Q: What does r2SCAN+rVV10 give for the band of the O-H stretch of OH bonded to Si (one mode per cell) at the reacting site before the step Sn-O-H* + HfCl4 → Sn-O-HfCl3* + HCl (earlier: SnCl4 binds at O-H and loses Cl as HCl, then H2O replaces the grafted group's Cl with OH, releasing HCl (three times)) on (101) surface of α-cristobalite SiO2 with 4.9 Q³ silanols/nm² (1.6 nm² cell) (remark: such values missed their lab check in r2SCAN+rVV10)?
A: The harmonic frequency is 3800 cm^-1, the fundamental frequency in the Morse oscillator model is 3613 cm^-1 and the harmonic wavenumber after deuteration (H → D) is 2767 cm^-1.